A Si–Si defect pair (Si_Al–Si_Al) in theta-Al₂O₃ (charge -1, spin 1/2, on the Al site with 4 O at a mean 1.77 Å and the Al site with 6 O at a mean 1.93 Å, about Cs symmetry, nucleus: Al with 6 O at 1.84 to 1.98 Å, 3.23 Å from the atom with the most spin, mean of 2 alike) was studied in r2SCAN on HSE06 geometries (remark: this charge is never the stable one), where its ²⁷Al CQ equals -4.13 MHz and its integrated spin magnetization in the atom's Voronoi volume equals 0.012 electrons. Within r2SCAN+rVV10 with HSE06 band edges, a Ti substitutional on Hf (Ti_Hf) in 1T-HfS₂ [P3̄m1, No. 164] (each chemical potential set to the energy per atom of the pure element) (remark: not checked against measurements) is found to have a formation energy for EF in the middle of the band gap of 1.02 eV and a favoured charge state with the Fermi energy at the middle of the band gap of 0.00 e. Within HSE06 ΔSCF on r2SCAN+rVV10 geometries, a C atom (in CF; bonded to F, and to O and Zr of the surface) of reacted CF2 (split into CF (on O and Zr) and F (on Zr)) on pristine monoclinic ZrO₂(1̄11) (coverage 0.75 × 10¹⁴ cm⁻²) (remark: not checked against measurements; other products may be lower; less sure, as electrons probably drifted into a level that the hole pulls down) is found to have a ΔBE(C 1s) vs. gas-phase CF₂ (reference C bonded to 2 F) of -4.74 eV. Within DFT-r2SCAN, a (112̄0)-oriented hexagonal SiC surface [P6₃mc, No. 186] (4H polytype, 15.4 Å slab, relaxed in the 1×1 cell, cut between atomic planes 1.54 Å apart, with Si and C outermost on both sides, for the outermost C atom) is found to have a vertical shift from the bulk lattice site (positive towards the vacuum) of 0.03 angstrom, an in-plane shift Δr∥ from the bulk lattice site of 0.04 angstrom, a q_Bader of -2.65 e and a closest C-Si contact of 1.762 angstrom.